According to PBEsol, Hf3Pb (space group P63/mmc) has an average volume per atom of 21.5 A^3/atom.

According to HSE06, the (11-20) surface plane of Mo4C3 (space group R3m) (6.0 Å thick) has a calculated Eg of 0.00 eV.

At the HSEsol level, the (100) surface of W2IrRh (space group I4/mmm) (3.9 Å film) (remark: doubtful: it includes the strain energy of another functional's geometry) shows a surface formation energy of 3.56 J/m^2.

At the EAM (force field) level, Ag3Cu9Ti4 (space group Pm-3m) shows a Voigt–Reuss–Hill shear modulus of 25.91 GPa, a Hill Young's modulus EH of 71.91 GPa, an ω_max(Γ) of the simulation cell of 269.3 cm^-1 and a Poisson's ratio νH in the Hill approximation of 0.388.

According to PBEsol+DMFT, Va_{Y}× (next to 8 Co, 4 P and 4 Si) in Co4Y2Si3P (space group P4mm) (40 atoms per supercell) has a highest long-lived on-site d-electron moment in the paramagnetic (PM) phase of 0.240 Bohr magnetons and a largest instantaneous d-shell magnetic moment of 1.387 Bohr magnetons.

At the r²SCAN level, Cd4BeS5 (space group I-4) shows a calculated Eg of 2.03 eV.

According to vdW-DF3-opt2, the (11-20) surface of Ba3SnN (space group P63/mmc) (11.3 Å film) has a density of states N(E) averaged over approximately EF ± 0.2 eV of 0.891 states/eV per atom.

At the PBEsol level, Ir substituting for Cd in Cd2SnO4 (space group Pbam) (1 in 8) shows an energy of substitution of 3.63 eV.